Calculated properties

transition-state theory on PBEsol with r2SCAN+rVV10's prefactor gives Cu/Cu(111), single adatom at an A-type step with alternating Cu and Bi edge atoms (remark: the same calculation in r2SCAN+rVV10 missed its lab check on barriers; the adatom is metastable, as it's lower once it enters or rearranges the surface; the added element's arrangement is assumed; the prefactor is assumed, and may be tenfold off) a single-path rate of adatom descent at the step via atomic exchange at 25 °C of 260000 s⁻¹, a single-path rate of adatom descent at the step via atomic exchange at 100 °C of 6.3e+06 s⁻¹, a single-path rate of adatom descent at the step via atomic exchange at 250 °C of 2.4e+08 s⁻¹ and a single-path rate of adatom descent at the step via atomic exchange at 400 °C of 1.8e+09 s⁻¹.

transition-state theory on PBEsol predicts that a lone Cu adatom at a square-microfaceted A step on Rh(111) (remark: the same calculation in r2SCAN+rVV10 missed its lab check on barriers; the prefactor is assumed, and may be tenfold off) has a single-path rate of adatom descent at the step via atomic exchange at 25 °C of 0.0036 s⁻¹, a single-path rate of adatom descent at the step via atomic exchange at 100 °C of 3.3 s⁻¹, a single-path rate of adatom descent at the step via atomic exchange at 250 °C of 7900 s⁻¹ and a single-path rate of adatom descent at the step via atomic exchange at 400 °C of 590000 s⁻¹.